{"compound": "GeHo4Os", "space_group": "Pnma, No. 62", "method": "r²SCAN+rVV10", "density [g/cm³]": 10.65, "energy above competing phases [meV/atom]": 26, "states at Fermi level [per eV per atom]": 0.57}